Simulation summary

crystal  space group  system  theory  result
tetragonal tungsten digermanide  No. 139  ε_biax = -1% in the (001) plane  HSE  N(E) within ~0.2 eV of EF 0.123 states/eV per atom; strain energy per atom 4.504 meV atom⁻¹; mean in-plane normal stress in the tension-positive convention -4.782 GPa
rhombohedral Cd2Mg5O7  No. 160  -  r²SCAN  bulk modulus B0 116 GPa